Computed values

a-HfO₂ with OH coverage of 6.7 nm⁻², O atom (bonded to C and Si, and to Hf of the surface) of intact adsorbed SiMe3(OEt), coverage 0.84 per nm² by r2SCAN on r2SCAN+rVV10 geometries (remark: one small patch, and a learned potential made the glass) -> ground-state Bader charge of O -1.38 e, final-state partial charge on O from Bader analysis, including the charge of the core hole -0.81 e, extra electrons in the adsorbate's Bader volumes with the core hole relative to the ground state (overestimate of charge transfer) 0.12
a-SiO₂ with OH coverage of 4.1 nm⁻², surface O atom (bonded to Si, and to Al of the adsorbate; 0.4 Å below the adsorbate-free surface's top heavy atom; one of 3 alike) beside the adsorbed product of the step O-H* + (O)2AlCl* → (O)3Al* + HCl (earlier: AlCl3 monomer binds at O-H and loses Cl as HCl, then the grafted group loses Cl as HCl to another O-H), coverage 0.69 per nm² by r2SCAN on r2SCAN+rVV10 geometries (remark: one small patch, and a learned potential made the glass; the surface is metastable, as it has a lower form; the product may have lower forms) -> ground-state Bader charge of O -1.59 e, final-state partial charge on O from Bader analysis, including the charge of the core hole -0.86 e, difference between the highest and lowest initial-state O 1s shifts of like atoms 0.23 eV
clean monoclinic ZrO₂(-111) slab, surface O atom (bonded to 3 Zr, and to Hf of the adsorbate; 0.4 Å below the adsorbate-free surface's top heavy atom) beside intact adsorbed Hf(NEtMe)4, coverage 0.75 per nm² by r2SCAN on r2SCAN+rVV10 geometries -> ground-state Bader charge of O -1.38 e, final-state partial charge on O from Bader analysis, including the charge of the core hole -0.85 e
α-aluminum oxide (R-3c, No. 167), Pd on the Al site (PdAl), charge -3, atom: O with 3 Al at 1.76 to 1.82 Å and 1 Pd at 2.10 Å, 2.1 Å from the defect by r2SCAN -> ground-state Bader charge of O -1.61 e, defect-induced change in the Bader charge on oxygen 0.06 e